Relaxed structures from a DFT study of interstitial Li at the As core of the 90° Shockley partial in GaAs (F-43m)

They can include metastable forms and reference structures, such as a clean host or a free molecule. Learned potentials proposed many of the starting structures, and made any amorphous part.

The defect in the dipole's cell (As288Ga288Li, charge -3), relaxed in r2SCAN:
577
Lattice="19.6274 -19.6999 0.0151 21.968 19.6999 -0.0305 0 0 16.0337" pbc="T T T"
As 20.429 -16.834 0.013
Ga 22.716 -15.997 0.013
As 22.621 -13.538 0.007
Ga 17.993 -12.724 0.007
As 10.973 -10.267 0.014
As 17.966 -10.261 0.006
Ga 20.285 -9.441 0.004
As 20.32 -6.983 0.005
Ga 22.637 -6.152 0
Ga 29.514 -6.176 0.002
Ga 8.601 -6.121 0.016
As 36.269 -3.796 0.044
As 8.512 -3.662 0.02
As 22.744 -3.699 0
As 29.56 -3.728 0.018
Ga 3.834 -2.869 0.019
Ga 18.186 -2.876 0.003
As 18.521 -0.431 0.005
As 25.318 -0.411 0.008
Ga 1.156 0.411 0.031
Ga 20.848 0.412 0.003
As 28.118 2.822 0.024
As 21.135 2.862 0.001
As 14.353 3.006 -0.01
Ga 30.536 3.581 0.038
Ga 23.473 3.69 0.012
Ga 16.638 3.751 -0.002
As 30.582 6.081 0.02
As 16.711 6.185 -0.006
As 23.583 6.151 -0.001
Ga 32.919 6.936 -0.001
Ga 19.006 6.991 -0.01
Ga 25.917 6.965 0.008
As 19.03 9.437 -0.013
As 25.951 9.429 -0.004
Ga 14.439 10.212 -0.008
Ga 28.279 10.249 0
Ga 21.33 10.259 -0.011
As 14.423 12.644 0
As 21.298 12.71 -0.013
As 28.255 12.717 -0.011
Ga 16.709 13.469 0
Ga 23.6 13.538 -0.013
As 23.504 15.99 -0.015
Ga 18.886 16.8 -0.015
As 3.491 -0.416 0.089
Ga 7.921 0.403 0.06
Ga 27.656 0.372 0.07
Ga 35.987 0.413 0.053
Ga 13.875 0.625 0.274
Ga 11.637 0.619 1.309
Ga 12.18 -6.06 1.942
As 12.241 -3.575 1.853
Li 30.894 -1.818 1.862
As 10.962 2.942 1.898
Ga 8.706 7.039 1.942
As 16.975 -16.824 2.013
Ga 19.277 -15.996 2.018
As 19.168 -13.54 2.014
As 26.049 -13.49 1.988
Ga 14.505 -12.719 2.016
Ga 21.47 -12.719 2.011
As 21.436 -10.265 2.008
As 14.484 -10.245 2.007
As 28.314 -10.227 1.983
Ga 30.622 -9.454 1.992
Ga 9.816 -9.401 2.024
Ga 16.812 -9.425 2.015
Ga 23.736 -9.433 2.006
As 16.846 -6.961 2.02
As 23.76 -6.989 2.004
As 30.614 -7.023 2.004
As 9.832 -6.905 2.014
Ga 19.181 -6.151 2.014
Ga 26.066 -6.185 1.998
Ga 32.904 -6.229 2.012
As 32.876 -3.79 2.035
As 5.045 -3.671 2.03
As 19.302 -3.694 2.022
As 26.108 -3.748 1.996
Ga 21.64 -2.859 2.015
Ga 28.35 -2.86 2.021
Ga 35.124 -2.896 2.021
Ga 14.681 -2.816 1.98
As 28.837 -0.479 1.971
As 21.921 -0.411 2.034
Ga 32.634 0.331 2.026
Ga 17.485 0.403 2.032
Ga 24.27 0.416 2.043
Ga 39.348 0.426 1.986
As 31.928 2.745 1.961
As 4.24 2.877 2.004
As 17.709 2.861 2
As 24.62 2.865 2.016
Ga 20.014 3.691 2.006
Ga 27.006 3.659 2.041
Ga 34.239 3.659 1.986
Ga 6.491 3.767 1.962
Ga 13.205 3.831 1.967
As 20.127 6.148 1.995
As 27.081 6.134 2.012
As 34.154 6.133 1.99
As 13.267 6.251 1.993
Ga 29.437 6.923 2.03
Ga 15.575 6.99 1.996
Ga 22.439 6.978 2
As 15.588 9.424 1.995
As 22.479 9.437 1.995
As 29.465 9.418 2.003
Ga 17.883 10.234 1.997
Ga 24.794 10.267 1.997
As 17.858 12.675 2
As 24.775 12.728 1.994
Ga 20.138 13.525 1.99
Ga 27.091 13.566 1.996
As 20.042 15.975 1.989
Ga 22.317 16.813 1.985
As 22.026 19.272 1.994
Ga 7.359 -2.789 2.067
As 15.196 -0.403 2.059
As 34.978 -0.431 2.065
Ga 4.675 0.429 2.076
As 7.056 -0.333 2.209
As 11.747 -0.361 3.634
Ga 11.193 -2.753 3.914
Ga 9.852 3.82 3.926
As 9.846 6.252 3.939
As 20.438 -16.824 4.03
Ga 22.728 -15.992 4.029
As 15.701 -13.528 4.022
As 22.622 -13.539 4.018
Ga 18.013 -12.712 4.023
Ga 24.912 -12.705 4.009
As 10.983 -10.272 4.02
As 17.981 -10.254 4.016
As 24.876 -10.257 4.007
Ga 13.305 -9.399 4.005
Ga 20.296 -9.436 4.015
Ga 27.172 -9.438 3.996
As 20.333 -6.98 4.013
As 27.179 -7.005 4.005
As 13.324 -6.907 3.984
Ga 29.476 -6.208 4.003
Ga 15.679 -6.116 4.023
Ga 22.647 -6.146 4.012
Ga 8.679 -6.006 4.024
As 29.492 -3.793 3.998
As 22.764 -3.695 4.013
As 36.273 -3.749 4.003
As 15.77 -3.649 4.034
As 8.709 -3.496 4.033
Ga 3.806 -2.875 4.023
Ga 18.152 -2.858 4.024
Ga 25.081 -2.852 4.023
As 31.392 -0.487 4.032
As 3.475 -0.418 4.029
As 25.428 -0.42 4.014
As 38.33 -0.413 4.023
Ga 1.157 0.422 4.021
Ga 14.044 0.396 4.047
Ga 20.817 0.414 4.049
Ga 36.041 0.452 4.014
As 28.199 2.771 4.006
As 14.276 2.873 3.954
As 21.137 2.865 4.01
As 35.476 2.872 4.004
As 7.57 3.009 3.995
Ga 30.662 3.447 4.008
Ga 16.574 3.678 3.996
Ga 23.475 3.697 4.009
Ga 37.781 3.714 4.001
As 30.628 6 3.999
As 16.681 6.133 3.995
As 23.59 6.161 4.001
Ga 32.94 6.927 3.995
Ga 12.137 7.043 3.994
Ga 18.984 6.954 3.999
Ga 25.924 6.986 4
As 19.021 9.405 3.996
As 12.134 9.471 3.993
As 25.972 9.457 3.996
Ga 14.443 10.234 3.992
Ga 21.318 10.247 3.997
Ga 28.306 10.296 3.994
As 14.431 12.667 3.99
As 21.29 12.701 3.995
As 28.315 12.782 3.993
Ga 16.71 13.506 3.993
Ga 23.589 13.532 3.995
As 23.483 15.986 3.994
Ga 18.9 16.821 3.994
Ga 31.771 -2.924 4.112
As 18.48 -0.413 4.088
Ga 27.841 0.289 4.059
Ga 8.079 0.621 4.296
Ga 10.314 0.611 5.332
As 34.952 -0.445 5.938
As 10.938 2.938 5.906
Ga 19.28 -15.998 6.046
As 19.171 -13.54 6.033
As 26.044 -13.492 6.028
Ga 14.501 -12.723 6.023
Ga 21.474 -12.718 6.027
As 21.44 -10.261 6.021
As 14.483 -10.249 6.008
As 28.315 -10.238 5.997
Ga 9.816 -9.403 6.017
Ga 16.813 -9.434 6.019
Ga 23.74 -9.425 6.011
Ga 30.615 -9.44 6.011
As 16.852 -6.973 6.013
As 23.77 -6.977 6.016
As 30.61 -7.012 6.01
As 9.83 -6.909 6.025
Ga 32.913 -6.252 6.009
Ga 19.186 -6.158 6.017
Ga 26.075 -6.152 6.01
Ga 12.176 -6.062 6.008
As 32.914 -3.824 6.033
As 5.017 -3.698 6.018
As 19.31 -3.704 6.014
As 26.175 -3.714 6.018
As 12.228 -3.572 6.006
Ga 21.647 -2.867 6.016
Ga 35.145 -2.903 5.994
Ga 7.318 -2.809 6.017
Ga 28.461 -2.83 6.002
As 29.018 -0.483 6.048
As 21.963 -0.422 6.019
Ga 32.593 0.286 6.025
Ga 24.295 0.414 5.994
Ga 39.378 0.425 6.05
As 4.229 2.881 6.027
As 17.683 2.857 6.008
As 24.628 2.866 5.997
Ga 13.228 3.729 5.968
Ga 20.002 3.68 6.006
Ga 27.012 3.664 5.972
Ga 34.227 3.651 6.016
Ga 6.492 3.766 6.026
As 20.12 6.141 6.004
As 27.082 6.138 5.989
As 34.149 6.127 6.001
As 13.254 6.18 5.983
Ga 29.438 6.925 5.968
Ga 8.708 7.025 5.962
Ga 15.556 6.968 5.992
Ga 22.434 6.972 6
As 15.58 9.408 5.989
As 22.474 9.43 5.999
As 29.464 9.42 5.985
Ga 17.877 10.227 5.993
Ga 24.789 10.258 5.996
As 17.857 12.671 5.986
As 24.764 12.715 5.997
Ga 20.139 13.526 5.999
Ga 27.077 13.547 5.99
As 20.046 15.978 5.999
Ga 22.324 16.82 6.006
As 22.074 19.283 6.028
As 16.979 -16.826 6.052
Ga 14.635 -2.786 6.061
As 6.764 -0.397 6.101
Ga 4.484 0.417 6.073
Ga 17.298 0.413 6.083
As 31.92 2.727 6.05
As 14.908 -0.334 6.203
As 10.207 -0.386 7.636
Ga 10.819 -2.777 7.913
Ga 27.712 0.351 7.899
Ga 35.972 0.407 7.94
Ga 9.87 3.787 7.927
Ga 22.715 -15.997 8.047
As 15.675 -13.549 8.037
As 22.621 -13.539 8.035
Ga 17.992 -12.724 8.037
Ga 24.901 -12.67 8.022
As 10.973 -10.266 8.026
As 17.967 -10.261 8.03
As 24.878 -10.228 8.018
Ga 13.308 -9.436 8.016
Ga 20.286 -9.44 8.026
Ga 27.181 -9.416 8.001
As 13.353 -6.958 7.992
As 20.323 -6.982 8.027
As 27.205 -6.977 8.01
Ga 15.7 -6.151 8.021
Ga 29.51 -6.179 8.021
Ga 8.601 -6.121 8.029
Ga 22.64 -6.15 8.022
As 36.277 -3.797 7.976
As 8.512 -3.662 8.036
As 15.826 -3.693 8.016
As 22.757 -3.697 8.027
As 29.549 -3.744 8.005
Ga 3.834 -2.869 8.041
Ga 18.186 -2.876 8.024
Ga 25.078 -2.857 8.011
As 18.52 -0.431 8.02
As 25.354 -0.414 8.015
As 38.272 -0.437 8.046
Ga 20.847 0.412 8.01
As 28.124 2.816 7.982
As 35.431 2.831 8.033
As 7.63 2.887 8.003
As 21.135 2.863 8.009
As 14.352 3.006 8.004
Ga 30.535 3.582 7.965
Ga 23.474 3.691 7.995
Ga 37.747 3.687 8.036
Ga 16.636 3.75 8.009
As 30.583 6.082 7.977
As 9.84 6.222 7.96
As 16.711 6.184 7.999
As 23.583 6.151 8.002
Ga 32.919 6.937 7.99
Ga 12.136 7.007 7.985
Ga 19.005 6.991 8.006
Ga 25.917 6.966 7.992
As 12.131 9.44 7.991
As 19.03 9.437 8.003
As 25.951 9.43 7.998
Ga 14.44 10.205 7.993
Ga 28.279 10.249 7.99
Ga 21.33 10.26 8.003
As 14.426 12.634 7.992
As 21.298 12.711 8.004
As 28.255 12.717 7.995
Ga 16.709 13.468 7.986
Ga 23.599 13.538 8.005
As 23.504 15.99 8.008
Ga 18.889 16.801 8.005
As 20.428 -16.834 8.061
Ga 31.859 -3.033 8.079
As 3.49 -0.416 8.126
Ga 1.153 0.41 8.103
Ga 7.921 0.403 8.079
Ga 13.875 0.624 8.29
As 32.414 -0.654 8.353
Ga 11.638 0.617 9.325
As 34.622 -0.645 9.673
As 12.239 -3.575 9.87
As 10.964 2.939 9.913
As 19.149 -13.561 10.042
As 26.048 -13.495 10.008
Ga 14.444 -12.785 10.038
Ga 21.457 -12.725 10.036
As 14.457 -10.292 10.03
As 21.435 -10.268 10.029
As 28.307 -10.238 10.002
Ga 16.788 -9.456 10.036
Ga 30.612 -9.475 10.014
Ga 9.814 -9.402 10.034
Ga 23.739 -9.423 10.026
As 16.835 -6.983 10.04
As 23.778 -6.972 10.024
As 30.604 -7.05 10.02
As 9.83 -6.906 10.029
Ga 32.915 -6.346 10.038
Ga 19.171 -6.164 10.033
Ga 12.178 -6.06 9.96
Ga 26.087 -6.142 10.014
As 32.913 -3.943 10.049
As 5.046 -3.68 10.048
As 19.298 -3.703 10.042
As 26.189 -3.692 10.016
Ga 35.134 -3.034 9.978
Ga 21.638 -2.864 10.031
Ga 28.504 -2.876 10.014
Ga 14.678 -2.815 9.998
As 21.913 -0.413 10.041
As 28.72 -0.423 9.982
Ga 17.485 0.407 10.046
Ga 24.256 0.425 10.016
Ga 31.021 0.386 10.034
As 31.62 2.795 10.015
As 4.247 2.871 10.028
As 17.711 2.865 10.014
As 24.602 2.872 10.008
Ga 34.06 3.555 10.003
Ga 20.019 3.694 10.018
Ga 26.973 3.679 9.981
Ga 6.495 3.763 9.983
Ga 13.207 3.828 9.982
As 27.069 6.148 10.001
As 34.07 6.061 9.996
As 13.268 6.247 10.007
As 20.129 6.151 10.011
Ga 29.418 6.949 9.987
Ga 8.703 7.031 9.962
Ga 15.58 6.977 10.004
Ga 22.443 6.977 10.01
As 15.593 9.406 9.995
As 22.48 9.436 10.009
As 29.457 9.434 9.997
Ga 17.88 10.241 10.009
Ga 24.797 10.26 10.008
As 17.848 12.685 10.006
As 24.775 12.721 10.01
Ga 20.132 13.523 10.006
Ga 27.093 13.557 10.01
As 20.036 15.966 10.01
Ga 22.309 16.81 10.008
As 21.967 19.258 10.038
As 16.948 -16.89 10.061
Ga 19.246 -16.019 10.064
Ga 7.36 -2.794 10.085
As 15.197 -0.403 10.075
Ga 4.684 0.424 10.104
As 7.062 -0.337 10.229
Ga 39.232 0.336 10.151
As 11.751 -0.361 11.65
Ga 11.192 -2.753 11.931
Ga 9.856 3.812 11.943
As 20.447 -16.842 12.047
Ga 22.731 -15.995 12.045
As 15.598 -13.67 12.038
As 22.624 -13.54 12.034
Ga 17.935 -12.791 12.039
Ga 24.914 -12.699 12.025
As 10.971 -10.277 12.037
As 17.942 -10.313 12.033
As 24.884 -10.247 12.024
Ga 20.267 -9.468 12.031
Ga 13.293 -9.411 12.022
Ga 27.181 -9.42 12.01
As 20.321 -7.003 12.029
As 27.202 -6.975 12.019
As 13.319 -6.916 12
Ga 22.64 -6.154 12.025
Ga 29.509 -6.187 12.02
Ga 15.672 -6.124 12.039
Ga 8.678 -6.01 12.041
As 15.765 -3.654 12.05
As 22.769 -3.699 12.027
As 29.566 -3.741 12.025
As 36.298 -3.746 12.013
Ga 31.86 -2.958 12.002
Ga 3.803 -2.885 12.04
Ga 18.145 -2.86 12.038
Ga 25.094 -2.857 12.022
As 32.01 -0.495 12.029
As 37.937 -0.466 12.045
As 3.471 -0.429 12.044
As 25.362 -0.406 12.023
Ga 34.349 0.318 12.013
Ga 1.146 0.396 12.036
Ga 27.697 0.425 12.017
As 35.182 2.686 12.016
As 14.28 2.874 11.971
As 21.14 2.867 12.025
As 28.083 2.867 12.02
As 7.576 3.002 12.011
Ga 37.642 3.521 12.017
Ga 16.579 3.68 12.013
Ga 23.478 3.701 12.021
Ga 30.468 3.659 12.021
As 16.683 6.135 12.013
As 30.558 6.129 12.016
As 9.846 6.242 11.955
As 23.592 6.163 12.017
Ga 32.912 6.923 12.011
Ga 12.137 7.028 12.011
Ga 18.985 6.96 12.016
Ga 25.928 6.981 12.015
As 19.016 9.414 12.013
As 12.134 9.452 12.01
As 25.972 9.452 12.013
Ga 14.458 10.169 12.008
Ga 21.318 10.245 12.014
Ga 28.306 10.287 12.01
As 14.456 12.581 12.003
As 21.285 12.697 12.012
As 28.315 12.774 12.01
Ga 16.702 13.507 12.009
Ga 23.586 13.523 12.012
As 23.48 15.974 12.012
Ga 18.927 16.883 12.009
As 8.709 -3.501 12.05
As 18.476 -0.413 12.102
Ga 14.048 0.397 12.063
Ga 20.813 0.417 12.059
Ga 8.088 0.616 12.313
Ga 10.32 0.61 13.351
As 32.955 -3.965 13.929
Ga 39.273 0.335 13.914
As 10.942 2.936 13.925
As 16.953 -16.891 14.036
Ga 19.251 -16.022 14.033
As 19.152 -13.561 14.038
As 26.043 -13.496 14.041
Ga 14.443 -12.786 14.034
Ga 21.46 -12.727 14.035
As 14.456 -10.294 14.018
As 21.435 -10.268 14.034
As 28.308 -10.247 14.009
Ga 16.789 -9.463 14.031
Ga 30.606 -9.464 14.025
Ga 9.814 -9.404 14.041
Ga 23.739 -9.423 14.024
As 16.84 -6.994 14.025
As 23.776 -6.971 14.029
As 30.6 -7.038 14.028
As 9.829 -6.91 14.043
Ga 32.921 -6.369 14.004
Ga 19.175 -6.171 14.029
Ga 12.174 -6.062 14.023
Ga 26.084 -6.14 14.023
As 5.019 -3.707 14.034
As 19.301 -3.713 14.025
As 26.19 -3.69 14.032
As 12.227 -3.572 14.022
Ga 21.638 -2.872 14.024
Ga 28.506 -2.872 14.032
Ga 7.319 -2.814 14.033
As 21.945 -0.424 14.035
Ga 24.264 0.429 14.028
Ga 31.027 0.377 14.031
As 31.622 2.789 14.027
As 4.237 2.876 14.037
As 17.687 2.86 14.028
As 24.605 2.876 14.034
Ga 34.061 3.554 14.03
Ga 13.232 3.726 13.986
Ga 20.008 3.682 14.026
Ga 6.496 3.763 14.038
As 20.123 6.142 14.022
As 34.069 6.06 14.027
As 13.257 6.176 14.002
As 27.069 6.152 14.031
Ga 8.706 7.016 13.974
Ga 15.561 6.959 14.019
Ga 22.439 6.969 14.023
Ga 29.418 6.951 14.042
As 15.584 9.397 14.026
As 22.475 9.428 14.018
As 29.456 9.436 14.025
Ga 17.874 10.236 14.015
Ga 24.792 10.25 14.019
As 17.845 12.683 14.014
As 24.764 12.708 14.014
Ga 20.133 13.524 14.017
Ga 27.079 13.538 14.009
As 20.036 15.968 14.012
Ga 22.313 16.814 14.018
As 22.021 19.269 14.017
Ga 35.168 -3.029 14.057
Ga 14.634 -2.785 14.077
As 6.77 -0.402 14.113
As 28.717 -0.422 14.061
Ga 4.492 0.412 14.077
Ga 17.301 0.415 14.101
Ga 26.972 3.685 14.053
As 14.909 -0.332 14.22
As 34.648 -0.645 14.351
As 32.432 -0.662 15.711
As 10.208 -0.386 15.654
Ga 31.929 -3.102 15.887
Ga 10.82 -2.777 15.931
Ga 9.871 3.787 15.943
As 15.676 -13.548 16.038
Ga 24.902 -12.669 16.032
As 24.88 -10.227 16.031
Ga 13.308 -9.436 16.025
Ga 27.184 -9.417 16.013
As 13.353 -6.958 16.004
As 27.207 -6.974 16.023
Ga 15.7 -6.151 16.032
As 15.826 -3.692 16.029
Ga 25.059 -2.856 16.025
As 38.282 -0.437 16.007
As 35.434 2.834 15.999
As 7.631 2.886 16.019
Ga 37.75 3.689 15.995
As 9.84 6.222 15.975
Ga 12.137 7.006 16.002
As 12.132 9.439 16.007
